Formula  Space group  Method  Result
In2Al5Sb4As3  R3m  r²SCAN  hole effective mass (harmonic mean over directions) 0.183 m0
Al2 Pt1 Ru1  P4/mmm, No. 123  WC  DOS near EF (about ±0.2 eV) 0.173 states/eV per atom; average vF 7.445 10⁵ m/s